r2SCAN predicts that Ag_In in zincblende InP (ground-state structure at each charge state q) has a (1-/2-) CTL above the VBM of 0.52 eV, a pressure coefficient of ε(-1/-2) − EV of 10 meV/GPa and a pressure coefficient of the (-1/-2) transition level relative to the conduction band, as depth below the CBM of 75 meV/GPa. HSE06 gives Re_Hf in zircon-type HfSiO4 (remark: spin-orbit coupling matters here, and is left out; less sure for a partly filled d or f shell; the host's gap may be too narrow) a (3+/2+) CTL above the VBM of 0.78 eV, a (3+/2+) CTL below the CBM of 6.46 eV, a (2+/1+) CTL above the VBM of 2.04 eV, a (2+/1+) CTL below the CBM of 5.21 eV, a (1+/0) CTL above the VBM of 3.12 eV and a (1+/0) CTL below the CBM of 4.13 eV. r²SCAN with HSE06 band edges gives Pd_Zn in MgZn7Se8 [No. 216] (alloy with ordered site occupancy, 4b crystallographic site with 4 adjacent selenium atoms, 2.47 Å away on average) (remark: less sure for a partly filled d or f shell; the host's gap may be too narrow) a (1+/0) CTL above the VBM of 0.60 eV, a (1+/0) CTL below the CBM of 1.90 eV, a (0/1-) CTL above the VBM of 1.47 eV and a (0/1-) CTL below the CBM of 1.03 eV. HSE06 predicts that I on As's site in CuAu-ordered GaAlAs2 [P-4m2] (an ordered alloy) has a (2+/0) CTL above the VBM of 1.46 eV and a (2+/0) CTL below the CBM of 0.39 eV. G₀W₀@r²SCAN + r²SCAN relaxation energies gives Rh on In's site in InAl3As4 [P-43m] (an ordered alloy) (remark: less sure for a partly filled d or f shell; a charge may not be stable; not converged with the cell's size; not checked against measurements) a (2+/1+) CTL above the VBM of 0.23 eV. DD-RSH-CAM gives a substitutional Rh impurity at the Dy site in cubic Dy$_{2}$O$_{3}$ (8a site, CN = 6 (O), d$_{avg}$ = 2.28 Å) (remark: less sure for a partly filled d or f shell; the host's gap may be too wide) a (1-/2-) CTL above the VBM of 4.99 eV and a (1-/2-) CTL below the CBM of 1.74 eV. HISS predicts that Tc on Mg's site in MgO [Fm-3m] (net spin 3 μB at charge +2 and 2 μB at charge +1) (remark: this method missed its lab check) has a (2+/1+) CTL above the VBM of 3.39 eV and a (2+/1+) CTL below the CBM of 4.42 eV. HSE06 predicts that Al on N's site in wurtzite AlN [P63mc] (net spin 2 μB at charge 0 and 1 μB at charge -1) has a (0/1-) CTL above the VBM of 4.01 eV and a (0/1-) CTL below the CBM of 1.58 eV. DD-r²SCAN gives La on Zr's site next to W on Hf's site in HfZrO4 [Pc] (an ordered alloy, in its lowest form at each charge) (remark: not checked against measurements) a (0/1-) CTL above the VBM of 4.04 eV, a pressure coefficient of ε(0/-1) − EV of 15 meV/GPa and a pressure coefficient of the (0/-1) transition level relative to the conduction band, as depth below the CBM of -1 meV/GPa. DD-RSH-CAM gives Au_As in monoclinic As2Se3 (occupying 4e with 3 Se neighbours at an average 2.43 Å) (remark: spin-orbit coupling matters here, and is left out; less sure for a partly filled d or f shell) a (1-/2-) CTL above the VBM of 1.52 eV and a (1-/2-) CTL below the CBM of 0.63 eV. HSE06 gives the S_O-Na_i associate in alpha-quartz SiO2 (ground-state structure at each charge state q) (remark: not checked against measurements) a (0/1-) CTL above the VBM of 5.50 eV. HSE06 gives the Sr_Hf-Li_i associate in monoclinic HfO2 (net spin moment: 1 μB for charge 0, 0 μB for charge -1, metastable defect configuration for charge -1) (remark: one charge is never the lowest (negative U)) a (0/1-) CTL above the VBM of 0.98 eV and a (0/1-) CTL below the CBM of 4.74 eV. r2SCAN gives Cd_Zr in m-ZrO2 (μ_tot(q = +2) = 2 μB, μ_tot(q = +1) = 1 μB) (remark: the same atoms are lower as another defect; one charge would lose its carrier to a band; depends on the cell's size; the host itself traps this carrier about as well; this method missed its lab check) a (2+/1+) CTL above the VBM of -0.14 eV and a (2+/1+) CTL below the CBM of 4.30 eV. r²SCAN+rVV10+SOC predicts that P_Se in free-standing monolayer 2H-WSe2 under 4% biaxial tensile strain (remark: such values missed their lab check) has a (1+/0) CTL above the VBM of -0.34 eV, a (1+/0) CTL below the CBM of 1.30 eV, a position of the +1/0 defect transition level relative to E_vac of -5.60 eV, a (0/1-) CTL above the VBM of 0.46 eV, a (0/1-) CTL below the CBM of 0.50 eV and a position of the 0/-1 defect transition level relative to E_vac of -4.80 eV. r²SCAN with HSE06 band edges gives Co_B in Al7BN8 [No. 8] (alloy with an ordered atomic arrangement) (remark: less sure for a partly filled d or f shell; the carriers may be the host's own; a charge may not be stable; the host's gap may be too narrow; this method missed its lab check) a (1-/2-) CTL above the VBM of 4.76 eV and a (1-/2-) CTL below the CBM of 0.32 eV. DD-r²SCAN predicts that the Mg_Si-H_i associate in 4H-SiC [No. 186] (ground-state structure at each charge state q) (remark: not checked against measurements) has a (0/1-) CTL above the VBM of 0.87 eV, a pressure coefficient of ε(0/-1) − EV of 1 meV/GPa and a pressure coefficient of the (0/-1) transition level relative to the conduction band, as depth below the CBM of 1 meV/GPa. r2SCAN predicts that Co_Al in rhombohedral perovskite LaAlO3 (μ_tot(q = +1) = 1 μB, μ_tot(q = 0) = 0 μB) (remark: this method missed its lab check) has a (1+/0) CTL above the VBM of 0.68 eV and a (1+/0) CTL below the CBM of 3.71 eV. HSE06 predicts that Vac_Cd in cubic CdTe (μ_tot(q = 0) = 0 μB, μ_tot(q = -1) = 1 μB) (remark: one charge is never the lowest (negative U)) has a (0/1-) CTL above the VBM of 0.65 eV and a (0/1-) CTL below the CBM of 0.87 eV. HSE06 gives the Au_Si-B_Si associate in diamond cubic Si [No. 227] (μ_tot(q = +1) = 1 μB, μ_tot(q = 0) = 2 μB) (remark: the spin is unsure) a (1+/0) CTL above the VBM of 0.26 eV and a (1+/0) CTL below the CBM of 0.88 eV. HSE06 predicts that Ti_La in hexagonal La2O3 (net spin moment: 1 μB for charge 0, 0 μB for charge -1, metastable defect configuration for charge -1) (remark: a lower electronic state was found; the host itself traps this carrier about as well) has a (0/1-) CTL above the VBM of 5.01 eV and a (0/1-) CTL below the CBM of 0.23 eV. DD-RSH-CAM predicts that Li_Al in GaAl3P4 [No. 215] (alloy with an ordered atomic arrangement) (remark: not converged with the cell's size) has a (4+/0) CTL above the VBM of 0.40 eV, a (4+/0) CTL below the CBM of 2.06 eV, a (0/1-) CTL above the VBM of 0.49 eV and a (0/1-) CTL below the CBM of 1.97 eV. DD-RSH-CAM predicts that a vanadium dopant on a Cd site in Mg3CdTe4 [No. 215] (alloy with an ordered atomic arrangement) (remark: spin-orbit coupling matters here, and is left out; less sure for a partly filled d or f shell; this method missed its lab check) has a (1+/0) CTL above the VBM of 0.75 eV and a (1+/0) CTL below the CBM of 2.60 eV. PBEsol on r²SCAN geometries gives one additional Rh atom in an amorphous SiOₓ network with x = 1.5 (average of the lowest-energy sites of the cells) (remark: not checked against measurements; the glass is a bond-switching model; charge or spin leaves the guest in some cells; inside a band) a (3+/2+) CTL above the VBM of -1.58 eV and a (2+/1+) CTL above the VBM of -0.67 eV. r²SCAN with HSE06 band edges gives As_i in LiNbO3-type LiTaO3 (remark: a lower state may be missing; an unsure finite-size correction; the host's gap is unsure; the guest may have taken a host atom's site) a (5+/3+) CTL above the VBM of 2.90 eV and a (5+/3+) CTL below the CBM of 2.53 eV. HSE06 predicts that Na_Zn in MgZnO2 [No. 26] (alloy with an ordered atomic arrangement) (remark: the host's gap may be too narrow; not checked against measurements) has a (0/1-) CTL above the VBM of 0.61 eV and a (0/1-) CTL below the CBM of 3.25 eV. HSE06 predicts that Mg_Al in Al4Sb3As [No. 215] (alloy with an ordered atomic arrangement) (remark: spin-orbit coupling matters here, and is left out; may be too deep; not checked against measurements) has a (0/1-) CTL above the VBM of 0.24 eV and a (0/1-) CTL below the CBM of 1.19 eV. DD-RSH-CAM gives Pt_Al in InAl3P4 [No. 215] (alloy with an ordered atomic arrangement) (remark: spin-orbit coupling matters here, and is left out; less sure for a partly filled d or f shell) a (1+/0) CTL above the VBM of 0.75 eV, a (1+/0) CTL below the CBM of 1.79 eV, a (0/1-) CTL above the VBM of 1.32 eV, a (0/1-) CTL below the CBM of 1.23 eV, a (1-/2-) CTL above the VBM of 2.03 eV and a (1-/2-) CTL below the CBM of 0.52 eV. r2SCAN predicts that an extra Be atom in hydrogenated amorphous silicon nitride (SiN:H) with 20% H (mean over cells' lowest sites) (remark: not checked against measurements; the glass is a bond-switching model; the guest binds to a flaw of the glass in some cells) has a (2+/0) CTL above the VBM of 1.03 eV. r2SCAN predicts that the B_Be-H_i associate in wurtzite BeO [No. 186] (ground-state structure at each charge state q) (remark: not checked against measurements) has a (0/2-) CTL above the VBM of 6.81 eV, a pressure coefficient of ε(0/-2) − EV of 36 meV/GPa and a pressure coefficient of the (0/-2) transition level relative to the conduction band, as depth below the CBM of 13 meV/GPa. r2SCAN predicts that Pt_i in corundum (Al2O3) (net spin moment: 0 μB for charge 0, 1 μB for charge -1, metastable defect configuration for charge 0) (remark: one charge is never the lowest (negative U); this method missed its lab check) has a (0/1-) CTL above the VBM of 5.40 eV and a (0/1-) CTL below the CBM of 1.75 eV. r²SCAN with HSE06 band edges predicts that Fe on Mg's site in MgZn3Se4 [P-43m] (an ordered alloy) (remark: less sure for a partly filled d or f shell; a charge may not be stable; the host's gap may be too narrow; this method missed its lab check) has a (0/1-) CTL above the VBM of 2.59 eV and a (0/1-) CTL below the CBM of 0.05 eV. DD-RSH-CAM gives Pt_i in Pb2ZrTiO6 [No. 160] (remark: a lower state may be missing; spin-orbit coupling matters here, and is left out; less sure for a partly filled d or f shell; a charge may not be stable; this method missed its lab check) a (4+/3+) CTL above the VBM of 1.26 eV, a (4+/3+) CTL below the CBM of 3.15 eV, a (3+/2+) CTL above the VBM of 1.48 eV and a (3+/2+) CTL below the CBM of 2.94 eV.